Calculations on LaLuMg2 (No. 225) with DFT-r2SCAN yield an energy of formation of -0.10 eV per atom.

Calculations on AsIn8P3Sb4 (No. 5) with LAK (remark: doubtful: it includes the strain energy of another functional's geometry) yield an energy of formation of -0.35 eV per atom.

With TPSS, we obtain for Ga6MnZn6 (No. 12) (remark: doubtful: it includes the strain energy of another functional's geometry) an energy of formation of -0.01 eV per atom.

Calculations on Cd4HgSe3Te2 (No. 8) with mBEEF (remark: doubtful: it includes the strain energy of another functional's geometry) yield an energy of formation of -0.52 eV per atom.

Calculations on Al2Ba2O9SnSr (No. 164) with MACE-MPA-0 (machine-learned potential) yield an energy of formation of -2.56 eV per atom.

Calculations on Mo3NbSe6Te2 (No. 156) with r2SCAN+D3(BJ) yield an energy of formation of -0.66 eV per atom.

Calculations on LaAu4Ga3 (P4/mmm) with DFT-HSE06 yield an energy of formation of -0.49 eV per atom.

With RPA@r2SCAN, we obtain for B4Ta3 (No. 71) an energy of formation of -0.81 eV per atom.